Computed values

LAK gives yttrium hypocarbide electride a calculated energy gap of 0.00 eV. In the lab, it shows a band gap of 0 eV (metallic, no gap).

PBEsol0 gives AgBS$_{2}$ (C2/c, monoclinic) a calculated energy gap of 3.36 eV.

HSE06 gives AlPd$_{2}$Nb (P4/mmm, tetragonal) (at 6 GPa) a calculated energy gap of 0.00 eV.

HSE06 gives ZrSnSiGeO$_{7}$ (P1, triclinic) a calculated energy gap of 4.16 eV.

TM predicts that V$_{2}$WTaS$_{8}$ (Pmm2, orthorhombic) has a calculated energy gap of 0.00 eV.

r2SCAN+D3(BJ) gives Zr3SSe5 (P3m1) (-1% biaxial strain in the (0001) plane) a calculated energy gap of 0.52 eV.

LDA predicts that NaKSbH (P3m1, trigonal) has a calculated energy gap of 0.68 eV.

B3PW91 gives Hg$_{2}$MgS$_{3}$ (Cc, monoclinic) (uniaxially strained by +1.2% along [010]) a calculated energy gap of 1.88 eV.

HSE06 predicts that V$_{2}$LuLaO$_{8}$ (I$\bar{4}$m2, tetragonal) (+0.5% equibiaxial strain in (001)) has a calculated energy gap of 4.64 eV.

HSE06 gives CdZnS2 (P63mc) a calculated energy gap of 2.31 eV.

HSE06 gives GaCuC$_{4}$N$_{4}$ (P$\bar{4}$3m, cubic) (+1.5% strain along [111], no Poisson relaxation) a calculated energy gap of 4.66 eV.

TM predicts that hcp titanium (uniaxially strained by +1% along [11$\bar{2}$0]) has a calculated energy gap of 0.00 eV. Measurements on unstrained Ti (P63/mmc) find a band gap of 0 eV (a metal, no gap).